According to r²SCAN, Ca8TaNb7O24(O2)4 [P1] has a B_0 of 98 GPa.
According to r²SCAN, Ti3GaC2 MAX phase has a B_0 of 172 GPa.
According to r2SCAN+rVV10, ditungsten trinitride [Cm] has a B_0 of 293 GPa.
According to r²SCAN, ordered Sc0.5In0.5N [Pna21] has a B_0 of 143 GPa.
At the GGA-PBEsol level, Y3Cu4Si4 [Immm] shows a B_0 of 119 GPa.
At the r2SCAN+rVV10 level, ternary skutterudite Rh2Ge3Se3 shows a B_0 of 115 GPa.
According to r²SCAN, Sc3Rh3SiP2 [P-62m] has a B_0 of 174 GPa.
According to r²SCAN, NdCu2Mn5O12 [Immm] has a B_0 of 221 GPa.
At the r²SCAN level, La3CoZn [C2/m] shows a B_0 of 39 GPa.
At the r2SCAN+rVV10 level, NaPd2Se3 [P-3m1] shows a B_0 of 36 GPa.
At the r²SCAN level, Sr2MgGe2O7 [P-421m] shows a B_0 of 84 GPa.
According to r2SCAN+rVV10, BiCoS [P213] has a B_0 of 115 GPa.
According to r2SCAN+rVV10, Mg5Al7O16 [P2/m] has a B_0 of 191 GPa.
At the r²SCAN level, Ag16Hg8NiSi7O32 [P1] shows a B_0 of 67 GPa.
At the r2SCAN+rVV10 level, TiMo3Sb4O4F36 [P1] shows a B_0 of 16 GPa.
At the r²SCAN level, Sc4Pb2C [I4/mmm] shows a B_0 of 80 GPa.
According to r2SCAN+rVV10, sulvanite-type copper vanadium telluride [P-43m] has a B_0 of 37 GPa.
At the r²SCAN level, LaCo4B [P6/mmm] shows a B_0 of 138 GPa.
According to r²SCAN, ThTa2O7 [C2/m] has a B_0 of 188 GPa.
At the r²SCAN level, α-ThSi2-type LaSi2 [I41/amd] shows a B_0 of 82 GPa.
According to r²SCAN, LuPtGa5 [P4/mmm] has a B_0 of 97 GPa.
At the r2SCAN+rVV10 level, FeZn15Sn16Sb16As16 [P1] shows a B_0 of 57 GPa.
At the r2SCAN+U level, Sr12ZnCo5Si12O42 [P1] shows a B_0 of 97 GPa.
According to GGA-PBEsol, Ti3GeN2 [P63/mmc] has a B_0 of 212 GPa.
According to r²SCAN, ScIr3B [Pm-3m] has a B_0 of 257 GPa.
At the r2SCAN+D4 level, As8Te3 [R-3m] shows a B_0 of 38 GPa.
At the r2SCAN+rVV10 level, Ca3MoO6 [P21/c] shows a B_0 of 134 GPa.
According to r2SCAN+rVV10, AgGaI4 [I-4] has a B_0 of 12 GPa.
According to r2SCAN+rVV10, Sc4Bi2O [I4/mmm] has a B_0 of 82 GPa.
At the r²SCAN level, Fe8Ir [R-3] shows a B_0 of 188 GPa.
At the r²SCAN level, Ca3La2Ag3NbF18 [Pm] shows a B_0 of 78 GPa.
According to r²SCAN, Cr3Ir7 [Amm2] has a B_0 of 276 GPa.